First-principles data

At the r²SCAN+rVV10//rev-vdW-DF2 level, OH on Mo(321) in the presence of preadsorbed Cp (2.4 × 10¹⁴ cm⁻²) (supercell area of 1.67 nm²) (remark: the same calculation in rev-vdW-DF2 missed its lab check on clean surfaces; the layer rearranges into a lower form than its reference; the clean surface's cell may differ in width) shows a change in E_ads with respect to the pristine surface (positive = less strongly bound) of 0.20 eV.
At the hybrid DFT (HSE06) level, extra O atom at an interstitial site near the amorphous HfO2/amorphous InGa3Zn2O8 interface (site 0.1 Å deep on the a-HfO2 side of interface 2, coordination 1 Hf + 2 O for q = +2, 2 Hf + 1 In for q = -2) (remark: one site in one model; a metastable level; this method missed its lab check) shows a defect level (0/-1) above EV of a-InGa3Zn2O8 of 2.27 eV, an EC − Et (0/-1, a-InGa3Zn2O8) of 0.59 eV, a defect level (0/-1) above EV of a-HfO2 of 2.20 eV and an EC − Et (0/-1, a-HfO2) of 3.35 eV.
According to rev-vdW-DF2, Pt_S point defect in suspended monolayer 1T-SnS2 (remark: a further charge may be stable) has a most stable charge state for EF at midgap of 0.00 e.
According to r²SCAN ΔSCF on r²SCAN+rVV10 geometries, an F atom (bonded to Si; the lower in binding energy of 2 such) of intact adsorbed SiF4 on clean β-Si3N4(0001) surface (0.67 nm⁻² coverage) (remark: not checked against measurements; the surface is metastable, as it has a lower form; partly dissociated, with a bond stretched by over 18%; at best metastable, as a reacted form is lower) has a F 1s XPS chemical shift referenced to the F atom bonded to Si in the free SiF4 molecule of -1.58 eV, an initial-state term of ΔEB(F 1s) relative to F attached to Si in SiF4 gas of -0.07 eV and a final-state effect on the F 1s core-electron binding energy shift from F bonded to Si in gaseous SiF4 of -1.51 eV.
At the DFT (r2SCAN) level, P segregated to the coincidence interface between Ru(0001) and TiN(001) (area per solute 1.01 nm², supercell with 16:11 surface cells, rotation angle 4.3°, in-plane strains in TiN of 3.1% and -0.2%) (remark: this method missed its lab check; an idealized interface, with no sites tried inside the TiN) shows a ΔW_sep per solute atom (Rice-Wang), solute on the Ru fracture surface, negative for embrittlement of -0.65 eV and a ΔW_sep per unit area, solute staying with the Ru slab on separation of -0.10 J/m^2.
At the DFT (r2SCAN) level, a vacancy on the O sublattice neighboring a F-on-O substitution (VO–FO) in quartz (SiO2) in P3221, No. 154 (spin magnetic moments of 1 and 0 μB in charge states +2 and +1, respectively, metastable in charge state +1) (remark: one charge is never the lowest (negative U); the pair isn't bound at some charges; this method missed its lab check) shows a (+/2+) CTL above the VBM of 1.65 eV and a (+/2+) CTL below the CBM of 4.96 eV.
At the r²SCAN + a Boltzmann size-effect model level, rhombohedral PtCoO2 in R-3m, No. 166 ((11-20) single crystal, transport along [1-100], fully diffuse surface scattering (p = 0)) (remark: not checked against measurements; its bulk resistivity comes from a calculation that missed its lab check) shows a resistivity of a 5 nm wide square wire at 295 K of 28.1 μΩ cm, a resistivity of a 10 nm wide square wire at 295 K of 15.1 μΩ cm and a resistivity of a 20 nm wide square wire at 295 K of 8.54 μΩ cm.
At the ωB97M-V//r²SCAN+rVV10 level, GaMe3 adsorbed on InP(100)-(2×2), ending in P dimers with one H each (non-dissociative adsorption, θ = 0.72 nm⁻²) (remark: not checked against measurements; at best metastable, as a reacted form is lower in r2SCAN+rVV10) shows an adsorption energy, defined as E(adsorbate/surface) − E(surface) − E(free adsorbate) of -0.96 eV.